{"formula": "MnIn2F6", "sg": "P-1, triclinic", "xc": "r2SCAN+rVV10", "shear modulus [GPa]": 28, "Young's modulus [GPa]": 73}